DFT results

r2SCAN+rVV10 predicts that Pnnm CrB4(101) on Pnma BaI2(100) has a shortest distance across the interface of 2.73 Å and an interfacial dipole of 0.59 eV.